DFT results

With PBEsol+SOC, we obtain for VPd₃ in R3̄m a density of states N(E) averaged over approximately E_F ± 0.4 eV of 1.045 states/eV per atom, a maximum local spin moment of 1.321 Bohr magnetons and a maximum absolute local orbital moment of 0.024 Bohr magnetons.

With DFT-LDA, we obtain for L12 Fe₃Pt (+3% biaxial strain in (111), no Poisson relaxation) (remark: doubtful) a ΔE vs. the undeformed cell of 42.63 meV atom⁻¹ and an average in-plane stress (tensile positive) of 9.620 GPa.

With GGA-PBEsol, we obtain for CuZn₃Te₄ in P4̄3m (under biaxial strain of +1% in the (110) plane) a volume per atom of 27 Å³/atom.

Calculations on Ti4InC2Se in P-6m2 with HSE yield a calculated band-gap energy of 0.0 eV.

With HSE, we obtain for copper selenophosphate in P4̄3m (remark: doubtful: it includes the strain energy of another functional's geometry) an E_f of -0.2 eV/atom.

With r2SCAN+rVV10, we obtain for litharge (lead monoxide) an a of 3.978 Å, a c of 5.011 Å, a ρ of 9.345 g/cm³, a mean nearest-neighbour (NN) spacing of 2.315 Å, a shortest bond length from O to its first coordination sphere of 2.315 Å and a distance from oxygen to the furthest atom in its first coordination sphere of 2.315 Å. Measurements on it find a = 3.976, c = 5.023 Å (tetragonal) and a density of 9.3 g/cm³ (litharge (tetragonal)).

With HSEsol, we obtain for VZn₃ in P6₃/mmc a net magnetization of 0.3 Bohr magnetons per atom.

With rev-vdW-DF2, we obtain for Li₂ZnGeTe₄ in I4̄2m a CBM effective mass of 0.20 m₀.

With GGA-PBEsol, we obtain for ordered Mg₀.₇₅Zn₀.₂₅O in Imm2 (external pressure of 12 GPa) a volume per atom of 10 Å³/atom.

With HSE, we obtain for CaLaNi in I4mm (remark: doubtful: it includes the strain energy of another functional's geometry) an E_f of -0.1 eV/atom.

Calculations on alpha-Bi₂SeO₅ in Aem2 (under biaxial strain of +3% in the (001) plane) with r2SCAN+D3(BJ) (remark: without LO-TO splitting) yield a maximum zone-center phonon frequency (no LO-TO splitting) of 814 1/cm.

With GGA-PBEsol, we obtain for SrCaLa2Pd4As4 in C2/m a volume per atom of 22 Å³/atom.

Calculations on Ca₂PbWO₆ in C2/m with OFR2 yield an E_f of -2.4 eV/atom.

With GGA-PBEsol, we obtain for ordered Zn₀.₅Hg₀.₅Se₀.₇₅Te₀.₂₅ in P3m1 a volume per atom of 27 Å³/atom.

Calculations on HgGaAlSe4 in I-4 with PET-OMAD-S+D3(BJ) (machine-learned potential) yield a volume per atom of 24 Å³/atom.

With SOGGA, we obtain for AlNbO4 in F-43m an energy per atom referenced to the C2/m structure of 128.7 meV atom⁻¹.

Calculations on RuZn₆ in Fm3̄m with rSCAN yield a calculated band-gap energy of 0.0 eV.

Calculations on ZnNiSb₂ in P3̄m1 with SevenNet-0 (machine-learned potential) yield a frequency of the lowest Γ-point optical mode (negative values denote imaginary frequencies) of -30.70 1/cm.

Calculations on Pt₂CuGa in Fmmm with r2SCAN+D3(BJ)-ATM yield a calculated band-gap energy of 0.0 eV.

Calculations on BeAg₂Br₄ in I4̄2m with PET-OMAD-S (machine-learned potential) yield a bulk modulus B of 17 GPa.

Calculations on YAgS2 in P2/m with GGA-PBEsol yield a volume per atom of 22 Å³/atom.

Calculations on HgSc2SeTe3 in P1 with revM06 yield a calculated band-gap energy of 3.4 eV.

Calculations on VN₂S₆ in R3 with HISS yield a calculated band-gap energy of 0.0 eV.

With BEEF-vdW, we obtain for Ge₂Y₂S₅ in P3̄m1 a frequency of the lowest Γ-point optical mode (negative values denote imaginary frequencies) of -99.16 1/cm.

Calculations on barium disulfide in I4/mcm with PBEsol on HSE06 bands+SOC yield a 300 K ab-plane hole mobility μ_h of 34.35 cm² V⁻¹ s⁻¹, a c-axis hole mobility at 300 K of 9.496 cm² V⁻¹ s⁻¹, a mean in-plane hole mobility at 300 K (plane of strain) of 34.35 cm² V⁻¹ s⁻¹ and a p-type carrier mobility at 300 K, perpendicular to the plane of applied strain of 9.496 cm² V⁻¹ s⁻¹.

Calculations on Ca3AlN3 in P4/mmm (+2% uniaxial strain along [001], other dimensions held) with GGA-PBEsol (remark: without LO-TO splitting) yield a maximum zone-center phonon frequency (no LO-TO splitting) of 936 1/cm.

Calculations on AgCd₂InO₄ in I4̄2m with SCAN+rVV10 yield an E_f of -1.1 eV/atom.

With r²SCAN, we obtain for La₂RuPd in P4/mmm (remark: doubtful) a mean carrier speed at the Fermi energy of 4.373 10⁵ m/s.

Calculations on TeSeO₆ in Pnn2 with r²SCAN yield a volume per atom of 12 Å³/atom.

With GGA-PBEsol, we obtain for Ru₂PtCu₂Al₃ in Cmm2 (remark: without LO-TO splitting) a maximum zone-center phonon frequency (no LO-TO splitting) of 425 1/cm.

Calculations on Zr5Zn in P4/mmm with MS-PBEl yield a volume per atom of 22 Å³/atom.

Calculations on ordered Ga₀.₈Al₀.₂Sb in I4̄m2 with PET-OMAD-S (machine-learned potential) yield a frequency of the lowest Γ-point optical mode (negative values denote imaginary frequencies) of 43.89 1/cm, an orientation-averaged phonon thermal conductivity at 300 K of 22.76 W m-1 K-1, a κ_ph(300 K) perpendicular to the c axis of 25.30 W m-1 K-1 and an average lattice thermal conductivity of the isotopically pure crystal at 300 K of 23.15 W m-1 K-1.